DFT results

According to PBE0-D3(BJ)/SMD//B3LYP-D4, the aqueous oxidation of the Si-H bond of SiH(CH3)2-H (a cluster model of hydrogen-rich SiC or SiCO) by H2O2 (single-step oxidation in 1 M etchant, 3 extra water molecules treated explicitly) (remark: this method missed its lab check) has a Gibbs free energy of the reactant complex relative to the separated reactants at 25 °C of 26.6 kJ mol⁻¹, a Gibbs energy of activation Δ‡G at 25 °C referenced to the separated reactants (Si–O and H–O bond making, Si–H and O–O bond breaking) of 139.7 kJ mol⁻¹ and a ΔG(separated reactants → product complex) at 25 °C of -410.8 kJ mol⁻¹.